Q: What does SevenNet-l3i5 (machine-learned potential) give for a Mg dopant on a Sc site (site 2 of 3) in Sc5Si6 [P2/m, #10] (site fraction 1/20)?
A: The substitution energy is 1.67 eV.

Task: estimate the DFT-PBEsol result for an As dopant on an Ag site in L12 Ag3In (site fraction 1/24).
Answer: density of states within about 0.4 eV of the Fermi level 0.308 states/eV per atom